Calculated properties

- CoCrV2 (P4/mmm, No. 123): PBEsol average volume per atom 11.7 Å³/atom
- Ba2SnBi2 (Cmc21): HSE06 average volume per atom 40.4 Å³/atom